Calculated properties

[TASK] (V_As + Cl) near the interface of cation-terminated In0.5Ga0.5As(001) with overlying Al2O3, interface 1 (cation-terminated upper (001) face of In0.5Ga0.5As under Al2O3), 2.0 Å into In0.5Ga0.5As (remark: one site in one model; shallow levels aren't counted): most stable defect charge state with the Fermi energy at the valence-band maximum of In0.5Ga0.5As = 2 e, equilibrium charge state with EF at the conduction band edge of In0.5Ga0.5As = 0.00 e